Computed values

According to LDA, TiNbPtSi3 (Amm2, No. 38) (remark: doubtful: it includes the strain energy of another functional's geometry) has a formation energy per atom of -0.6 eV atom⁻¹. At the PET-MAD-S 1.6 (machine-learned potential) level, NaCaLuF6 (P3) shows a formation energy per atom of -4.1 eV atom⁻¹. At the r²SCAN level, Ca2CdSeO6 (Fm-3m) shows a formation energy per atom of -1.8 eV atom⁻¹. According to r²SCAN, B5PAs4 (R3m, No. 160) has a formation energy per atom of -0.2 eV atom⁻¹. At the RPA@PBEsol level, HfZrAg (I4mm, No. 107) (remark: doubtful: it includes the strain energy of another functional's geometry) shows a formation energy per atom of -0.1 eV atom⁻¹. At the GGA-PBEsol level, HfFe4Zn2Ge (P4/mmm) (remark: doubtful: it relaxed to a cell whose proportions differ from the given one's by over 8%) shows a formation energy per atom of -0.1 eV atom⁻¹. At the AM05 level, Ti3Ni (Pm-3n) (remark: doubtful: it includes the strain energy of another functional's geometry) shows a formation energy per atom of -0.2 eV atom⁻¹. According to GGA-PBEsol, Os4Pd5 (I4/mmm, No. 139) has a formation energy per atom of 0.2 eV atom⁻¹. According to GGA-PBEsol, La3PtPd8 (R-3m, No. 166) has a formation energy per atom of -0.8 eV atom⁻¹. At the r²SCAN level, In4CO4 (Cmc21, No. 36) shows a formation energy per atom of -1.1 eV atom⁻¹. According to AM05, CdIn8 (I4/mmm, No. 139) (remark: doubtful: it includes the strain energy of another functional's geometry) has a formation energy per atom of 0.0 eV atom⁻¹. At the PET-OMat-S (machine-learned potential) level, Pt2B (P4/mmm) shows a formation energy per atom of -0.1 eV atom⁻¹. At the rev-vdW-DF2 level, ZrTi4N5 (I4/mmm, No. 139) (remark: doubtful: it includes the strain energy of another functional's geometry) shows a formation energy per atom of -1.9 eV atom⁻¹. At the LDA level, Pt3S4 (C2/m, No. 12) (remark: doubtful: it includes the strain energy of another functional's geometry) shows a formation energy per atom of -0.3 eV atom⁻¹. According to GGA-PBEsol, Sc2NiVO6 (R3, No. 146) (remark: doubtful) has a formation energy per atom of -2.7 eV atom⁻¹. According to rev-vdW-DF2, InPS (C2/m, No. 12) has a formation energy per atom of -0.3 eV atom⁻¹. At the LDA level, Fe3NiSi4 (R3) shows a formation energy per atom of -0.7 eV atom⁻¹. At the rSCAN level, BAl5N5Sb (P3m1, No. 156) (remark: doubtful: it includes the strain energy of another functional's geometry) shows a formation energy per atom of -1.1 eV atom⁻¹. At the MACE-MPA-0 (machine-learned potential) level, Mn2GaAl (P4/mmm, No. 123) shows a formation energy per atom of -0.2 eV atom⁻¹. According to PET-MAD-S 1.6 (machine-learned potential), Mg2AgAu3Cd10 (Cm) has a formation energy per atom of -0.2 eV atom⁻¹. At the PET-OMat-S (machine-learned potential) level, U2Pt2Sn (P4/mbm, No. 127) shows a formation energy per atom of -0.6 eV atom⁻¹. According to HSE, Ge3SbO4F3 (R3) (remark: doubtful: it includes the strain energy of another functional's geometry) has a formation energy per atom of -1.5 eV atom⁻¹. At the SCAN level, Hg5BeS3Se3 (P3m1, No. 156) (remark: doubtful: it includes the strain energy of another functional's geometry) shows a formation energy per atom of -0.3 eV atom⁻¹. According to GGA-PBEsol, Ag2Au5 (R-3m, No. 166) has a formation energy per atom of 0.0 eV atom⁻¹. At the r²SCAN level, MgIn2SnO6 (P-6m2, No. 187) shows a formation energy per atom of -1.9 eV atom⁻¹. According to mBEEF, Lu3AlO (Pm-3m, No. 221) has a formation energy per atom of -1.3 eV atom⁻¹. At the GGA-PBEsol level, WRh2 (I4/mmm, No. 139) shows a formation energy per atom of -0.2 eV atom⁻¹. According to r²SCAN, Sc2Rh4TlAl (P4/mmm) has a formation energy per atom of -0.9 eV atom⁻¹. At the SevenNet-l3i5 (machine-learned potential) level, Ni4IrPdGe2 (P-4m2, No. 115) shows a formation energy per atom of -0.2 eV atom⁻¹. According to HSE, CsRbCaFeH6 (P3m1, No. 156) has a formation energy per atom of -0.2 eV atom⁻¹. According to GGA-PBEsol, NaLaTa2O6 (Fm-3m, No. 225) has a formation energy per atom of -2.8 eV atom⁻¹. At the r2SCAN+rVV10 level, ZrSnPt2Se8 (P1, No. 1) shows a formation energy per atom of -0.7 eV atom⁻¹.